DFT results

| crystal | symmetry | method | remark | total magnetic moment per atom [μ_B/atom] |
|---|---|---|---|---|
| Li2BaHfSi2O8 | C2/m | hybrid DFT (HSE06) | - | 0.0 |
| Tm2MgO4 | No. 227 | DFT (r2SCAN) | 4f moments left out | 0.0 |
| CsLiS | No. 129 | DFT (PBE) | - | 0.0 |
| Be2CoBO3F3 | No. 8 | r²SCAN+U+rVV10 | - | 0.0 |